| compound | system | functional | remark | effective correlation energy U (charge +1) [eV] | effective correlation energy U (charge 0) [eV] |
|---|---|---|---|---|---|
| C vacancy near the SiO2 interface on both polar faces of 4H-SiC (model 3) | SiO2 on silicon-face (0001) 4H-SiC, site in the SiC 1.2 Å away from interface 1, with 4 nearest-neighbour Si | r2SCAN meta-GGA | one site in one model; the defect moves or rebonds away from this site; the same calculation in HSE06 missed its lab check | -0.22 | 1.47 |